Calculated properties

Within r²SCAN on HSE06 geometries, a Fe-on-Si substitution (Fe_Si) in zinc-blende SiGe (an ordered alloy, charge 0, spin 2, about C3v symmetry, nucleus: Ge with 3 Si at 2.38 to 2.41 Å and 1 Fe at 2.43 Å, 2.43 Å from the atom with the most spin, mean of 3 alike) (remark: a mean over unlike nuclei or directions) is found to have a net spin within the atom's Voronoi cell of 0.085 electrons.
Ni on Zr's site in monoclinic ZrO2 [P21/c] (charge +1, spin 1/2, about C1 symmetry, nucleus: Zr with 7 O at 2.03 to 2.47 Å, 2.47 Å from the atom with the most spin) was studied in HSE06 (remark: a lower, rearranged state exists), where its net spin within the atom's Voronoi cell equals -0.008 electrons, its spin-up minus spin-down s occupation in the atom's PAW sphere equals -0.001 electrons, its atomic p spin population ρ_p (PAW sphere) equals -0.001 electrons and its integrated d spin density inside the atomic PAW sphere equals -0.005 electrons.
A pair made of a W-on-Hf substitution and a La-on-Zr substitution (W_Hf–La_Zr) in HfZrO4 [Pc, No. 7] (polar orthorhombic phase, Hf and Zr in alternate (001) planes, charge -3, spin 1, about C1 symmetry, nucleus: Hf with 7 O at 2.06 to 2.24 Å, 3.34 Å from the atom with the most spin) was studied in r²SCAN on HSE06 geometries, where its net spin within the atom's Voronoi cell equals 0.022 electrons.
Within r²SCAN on HSE06 geometries, a Hf-on-Ga substitution (Hf_Ga) in GaAs (charge 0, spin 1/2, about D2 symmetry, nucleus: Hf with 4 As at 2.58 to 2.59 Å, part of the defect and with the most spin) (remark: another electronic state than HSE06's) is found to have a net spin within the atom's Voronoi cell of 0.603 electrons.